First-principles data

Q: What does DFT (PBEsol) give for wurtzite Al$_{0.67}$Sc$_{0.33}$N with 8.33% Ga on the cation sublattice ((0001) growth plane, -3% biaxial strain, disorder represented by a single quasi-random Al$_{28}$Sc$_{16}$Ga$_{4}$N$_{48}$ supercell) (remark: the same calculation in r2SCAN+rVV10 missed its lab check)?
A: The ε$_{∞}$,⊥ is 5.48 and the ε∞ (E ∥ c) is 5.72.

Q: What does HSE06 on r²SCAN+rVV10 geometries give for wurtzite Al$_{0.75}$Sc$_{0.25}$N with 16.7% La on the cation sublattice ((0001) film with ε$_{xx}$ = ε$_{yy}$ = +2% in the film plane, one Al$_{28}$Sc$_{12}$La$_{8}$N$_{48}$ SQS supercell, all dipoles reversed together via the layered hexagonal structure)?
A: The calculated bandgap energy (at the transition state) is 2.24 eV.

Task: estimate the r2SCAN meta-GGA result for wurtzite AlN with Mg on 16.7% of the cation sites and Ta on 8.33% of the cation sites ((0001) film at -3% biaxial strain, one quasi-random Al36Mg8Ta4N48 cell) (remark: not checked against measurements).
Answer: clamped static relative permittivity perpendicular to the c axis 8.16 and static dielectric constant along c at fixed strain 9.60

Task: estimate the rev-vdW-DF2 result for WOCl$_{2}$ on Si-terminated tetragonal WSi$_{2}$(112) (remark: some starts fell apart, so it may be short-lived).
Answer: change in zero-point energy upon adsorption 0.03 eV, Bader charge on the adsorbate (net) -1.62 e, adsorption-induced work function shift Δφ for a surface area of 1.24 nm² per adsorbate 0.36 eV and harmonic ν$_{max}$ of the adsorbate 647 cm-1

Task: estimate the HSE06 on r²SCAN geometries result for an O atom (bonded to 4 In at 2.16 to 2.32 Å) in amorphous indium-zinc oxide (2:1 In:Zn) (pristine structure from quench run 1) (remark: such values missed their lab check; a learned potential made the glass).
Answer: nuclear quadrupole coupling constant C_Q of ¹⁷O -2.14 MHz

Task: estimate the r²SCAN-D4//ωB97X-D3(BJ) result for the gas-phase dissociative electron attachment e⁻ + TiMe2 → TiMe⁻ + CH3 (remark: not checked against measurements).
Answer: thermodynamic threshold energy at 0 K 2.00 eV

Task: estimate the RPBE//rev-vdW-DF2 result for the elementary step CH$_{3}$O* → CH$_{3}$* + O* over the silicon-terminated (021) facet of C49-phase TiSi$_{2}$ (axis convention a < c < b).
Answer: E$_{a}$ from the adsorbed reactant 1.52 eV

Task: estimate the r²SCAN-D4//ωB97X-D3(BJ) result for the reaction TeO$_{2}$Br(g) + e⁻ → TeO$_{2}$⁻(g) + Br(g) (remark: not checked against measurements).
Answer: thermodynamic threshold energy at 0 K -1.19 eV

Q: What does binary-encounter-Bethe (BEB) theory on Hartree-Fock orbitals with an ωB97M-V threshold give for gaseous AgMe (name: methylsilver) (remark: not checked against measurements; Hartree-Fock's electronic state may differ from DFT's)?
A: The peak total electron-impact ionisation cross-section is 8.43 Å² and the electron kinetic energy at the ionisation cross-section peak (E$_{peak}$) is 79 eV.

Task: estimate the r²SCAN (VASP) result for substitutional Al on the C site at the (4,1) stacking fault on the (0001) plane in silicon carbide [#186] (4H stacking, Zhdanov indices ordered towards the Si face, total charge -1 e) (remark: not checked against measurements; uncertain by about 0.005 eV from the potential step across the fault).
Answer: energy change on moving the guest from a bulk cubic site on its lower-energy side of the polar fault to the site nearest the fault plane (negative if bound) -0.044 eV and energy change on moving the guest from a bulk cubic site on its lower-energy side of the polar fault to the lowest-energy site near the fault (negative if bound) -0.138 eV

Q: What does HSE06 hybrid DFT give for Al-site Mo in Al$_{7}$BN$_{8}$ [#8] (ordered compound, not a random alloy, Wyckoff site 4b, 4 × N at d$_{avg}$ = 1.90 Å) (remark: less sure for a partly filled d or f shell; the host's gap may be too narrow)?
A: The (3+/2+) defect level above the top of the valence band is 1.51 eV, the (3+/2+) defect level below the bottom of the conduction band is 3.54 eV, the (2+/+) defect level above the top of the valence band is 2.13 eV, the (2+/+) defect level below the bottom of the conduction band is 2.93 eV, the (+/0) defect level above the top of the valence band is 3.26 eV and the (+/0) defect level below the bottom of the conduction band is 1.80 eV.

Task: estimate the r²SCAN+rVV10 with PBEsol's Born charges and ε∞ result for the Ruddlesden–Popper (RP) compound Sr$_{5}$Ti$_{4}$O$_{13}$ ((001) film at +2% biaxial strain, space group Cmc21, the ideal Ruddlesden-Popper cell's axes a ≤ b, single domain at 0 K and fixed strain) (remark: this method missed its lab check; the cell is polar, so this may be a frozen ferroelectric's response).
Answer: min. principal dielectric constant (static) 34.6, second-largest principal static dielectric constant 61.1 and largest principal zero-frequency dielectric constant 109

Task: estimate the r²SCAN+rVV10 result for the reaction H* + H* → H2(g) (recombinative desorption) at neighbouring atoms of two dimers in one row (Si-H and Si-H) on H-covered Si(001) 2×1 with one Sb atom bonded to the first atom as its dimer partner (Sb site unoccupied by H, 2.36 nm² periodic cell).
Answer: TS distance between the two H atoms that become bonded 0.80 Å, TS bond length of the shorter of the two Si–H bonds that are cleaved 2.27 Å, transition-state interatomic distance of the Si–H bond broken in the reaction, larger of two values 2.27 Å and minimum possible magnitude of the imaginary frequency at the saddle point 351 cm-1

Task: estimate the harmonic transition-state theory on rev-vdW-DF2 result for the loss of one H atom from adsorbed CH$_{3}$C(CH$_{2}$)N to the Ni/Si-terminated NiSi(111) surface, leaving CH$_{2}$C(CH$_{2}$)N* and H* (remark: this method missed its lab check on barriers).
Answer: log10 k$_{f}$(200 °C) in s⁻¹ 2.4, log10 k$_{f}$(300 °C) in s⁻¹ 4.2 and log10 k$_{f}$(400 °C) in s⁻¹ 5.4

Q: What does PBEsol on HSE06 geometries give for Al-site In in sapphire (alumina) (charge +1, spin 1/2, about C1 symmetry, nucleus: O with 3 Al at 1.88 to 1.97 Å and 1 In at 2.16 Å, 2.71 Å from the atom with the most spin)?
A: The isotropic hyperfine parameter a for ¹⁷O is -0.33 MHz, the axial component of the ¹⁷O hyperfine tensor, (A∥ − A$_{iso}$)/2 is -4.05 MHz, the electric quadrupole interaction constant eQV_zz/h of O-17 is 2.51 MHz and the local spin population from Voronoi analysis is 0.023 electrons.

Q: What does harmonic transition-state theory on RPBE//rev-vdW-DF2 give for the formation of Ni(acac)* and acac* from Ni(acac)2* on Ni(111) (acac: acetylacetonate) (remark: close to its periodic image, so may depend on the cell's size; no saddle, and the path may rise further; the reactant is unbound in this method, so this means little)?
A: The log10 k$_{f}$(200 °C) in s⁻¹ is 11.2, the log10 k$_{f}$(300 °C) in s⁻¹ is 11.7 and the log10 k$_{f}$(400 °C) in s⁻¹ is 12.1.